First-principles data

Compound & Space group & Case & Method & Remark & Result & experiment \\
\hline
Sc₂AlO & P6₃/mmc & - & r²SCAN & - & density of states within about 0.2 eV of the Fermi level 0.407 states/eV per atom & - \\
ZnO & F-43m & - & HSE & - & calculated band gap 2.22 eV & band gap = 3.27 eV (zinc blende) \\
Zr₄PtCu & I422 & - & DFT-LDA & - & volume 18.5 Å³ per atom & - \\
ordered SrPdSb₀.₅As₀.₅ & C2/m & - & HSE & doubtful & density of states within about 0.4 eV of the Fermi level 0.413 states/eV per atom & - \\
ZrNb₃C₃ & R3m & at 4.5 GPa & HSE03 & doubtful: the average over energy may be far from the value at the Fermi level itself, and can even change the other way & density of states within about 0.2 eV of the Fermi level 0.584 states/eV per atom & - \\
chalcopyrite AgFeSe₂ & - & - & DFT-LDA & - & largest spin moment on one atom 2.668 μB & - \\
TlHI2 & C2/c & - & GGA-PBEsol & - & calculated smallest direct gap 2.982 eV & - \\
Hf3S5Se & R3 & - & optB88-vdW & - & formation energy -1.80 eV per atom & - \\
ordered K₀.₅Na₀.₅AuTe & Amm2 & on the lattice of KNaAu2Se2 & r²SCAN & - & mean distance to the nearest neighbour 2.794 Å; mean distance from the Te site to its 2 nearest neighbours 2.598 Å & - \\
La₃Te₂S & P-3m1 & at 2 GPa & r²SCAN & - & volume 30.3 Å³ per atom & - \\
Cs₃Br₂I & P-3m1 & - & HSE & - & calculated smallest direct gap 4.861 eV & - \\
LiMgTeI & P3m1 & - & HSE & doubtful: it includes the strain energy of another functional's geometry & formation energy -1.16 eV per atom & - \\
Y₃NiAl₅ & P-62m & - & HSE & - & lowest optical phonon at the zone centre (negative if imaginary) 122.0 cm⁻¹ & - \\
SnSH2 & Cm & - & HSE06+BSE & - & binding energy of the lowest direct exciton 0.635 eV; energy of the lowest bright exciton 2.543 eV & - \\
ordered Sn₀.₁₂₅Si₀.₈₇₅ & Pmm2 & - & r²SCAN & - & lowest optical phonon at the zone centre (negative if imaginary) 87.69 cm⁻¹ & - \\
ordered ZnGa₁.₅In₀.₅O₄ & R-3m & - & GGA-PBEsol & - & volume 10.9 Å³ per atom & - \\